Simulation summary

Q: What does DFT (r2SCAN) give for Na4CeIn3S8 [R-3m]?
A: The Ce 4f PDOS per atom integrated over occupied states is 1.3 and the occupied Ce 4f band center relative to the Fermi level is -0.36 eV.

Task: estimate the DFT (r2SCAN) result for BaSr5 [C2/m].
Answer: Ba 5p PDOS per atom integrated over occupied states 6.0 and occupied Ba 5p band center relative to the Fermi level -14.64 eV

Q: What does r²SCAN+rVV10 give for Tl3Ce3InS8 [R-3m]?
A: The Ce 4f PDOS per atom integrated over occupied states is 1.1 and the occupied Ce 4f band center relative to the Fermi level is -0.62 eV.

Task: estimate the DFT (r2SCAN) result for BaLa2Ru [R3m].
Answer: Ba 5p PDOS per atom integrated over occupied states 6.0, occupied Ba 5p band center relative to the Fermi level -14.52 eV, La 5d PDOS per atom integrated over occupied states 2.1, occupied La 5d band center relative to the Fermi level -1.51 eV, La 4f PDOS per atom integrated over occupied states 0.2 and occupied La 4f band center relative to the Fermi level -1.50 eV

Task: estimate the r²SCAN+rVV10 result for LaCeAg2Sb4 [P4mm].
Answer: Sb 5p PDOS per atom integrated over occupied states 3.5 and occupied Sb 5p band center relative to the Fermi level -2.49 eV

Task: estimate the r²SCAN+rVV10 result for Ca4SiN [Cmcm].
Answer: Si 3p PDOS per atom integrated over occupied states 4.3, mean energy of the filled silicon 3p states measured from the valence band edge -1.21 eV, N 2p PDOS per atom integrated over occupied states 4.9 and mean energy of the filled nitrogen 2p states measured from the valence band edge -2.30 eV

Task: estimate the r²SCAN+U result for Rb5Ce2F12 [C2/m].
Answer: Ce 4f PDOS per atom integrated over occupied states 0.9

Q: What does DFT (r2SCAN) give for Fe2PdO [Cm]?
A: The Fe 3d PDOS per atom integrated over occupied states is 6.4, the occupied Fe 3d band center relative to the Fermi level is -3.52 eV, the Pd 4d PDOS per atom integrated over occupied states is 9.4, the occupied Pd 4d band center relative to the Fermi level is -2.92 eV, the O 2p PDOS per atom integrated over occupied states is 5.1 and the occupied O 2p band center relative to the Fermi level is -6.18 eV.

Task: estimate the r²SCAN+U result for KPbFeOF6 [P2_1/m].
Answer: Fe 3d PDOS per atom integrated over occupied states 5.5, mean energy of the filled iron 3d states measured from the valence band edge -5.55 eV, O 2p PDOS per atom integrated over occupied states 3.7, mean energy of the filled oxygen 2p states measured from the valence band edge -4.95 eV, F 2p PDOS per atom integrated over occupied states 5.7 and mean energy of the filled fluorine 2p states measured from the valence band edge -2.62 eV

Task: estimate the DFT (r2SCAN) result for Sr5Ge2Sb [I4/mcm].
Answer: Sb 5p PDOS per atom integrated over occupied states 4.9 and mean energy of the filled antimony 5p states measured from the valence band edge -2.26 eV

Task: estimate the r²SCAN+rVV10 result for Sr5P3 [P6_3/mcm].
Answer: P 3p PDOS per atom integrated over occupied states 4.9 and mean energy of the filled phosphorus 3p states measured from the valence band edge -2.01 eV

Task: estimate the DFT (r2SCAN) result for Eu5Zr3S12 [P-62m].
Answer: Eu 5d PDOS per atom integrated over occupied states 1.6, Eu 4f PDOS per atom integrated over occupied states 6.7, occupied Eu 4f band center relative to the Fermi level -0.47 eV, Zr 4d PDOS per atom integrated over occupied states 2.5, S 3p PDOS per atom integrated over occupied states 4.7 and occupied S 3p band center relative to the Fermi level -2.73 eV

Q: What does r²SCAN+U give for K6FeF12 [R-3]?
A: The K 3p PDOS per atom integrated over occupied states is 6.0, the mean energy of the filled potassium 3p states measured from the valence band edge is -10.47 eV, the Fe 3d PDOS per atom integrated over occupied states is 5.5, the mean energy of the filled iron 3d states measured from the valence band edge is -4.85 eV, the F 2p PDOS per atom integrated over occupied states is 5.6 and the mean energy of the filled fluorine 2p states measured from the valence band edge is -2.14 eV.

Q: What does r²SCAN+rVV10 give for Rb6I2Cl3 [C2/m]?
A: The Rb 4p PDOS per atom integrated over occupied states is 6.0, the mean energy of the filled rubidium 4p states measured from the valence band edge is -13.18 eV, the I 5p PDOS per atom integrated over occupied states is 5.7, the mean energy of the filled iodine 5p states measured from the valence band edge is -4.24 eV, the Cl 3p PDOS per atom integrated over occupied states is 5.8 and the mean energy of the filled chlorine 3p states measured from the valence band edge is -5.21 eV.

Task: estimate the DFT (r2SCAN) result for ordered FeGa0.5Al0.5 [P4/mmm].
Answer: Al 3p PDOS per atom integrated over occupied states 2.4 and occupied Al 3p band center relative to the Fermi level -4.46 eV

Q: What does DFT (r2SCAN) give for CoPt5 [C2/m]?
A: The Co 3d PDOS per atom integrated over occupied states is 7.5, the occupied Co 3d band center relative to the Fermi level is -2.78 eV and the occupied Pt 5d band center relative to the Fermi level is -3.51 eV.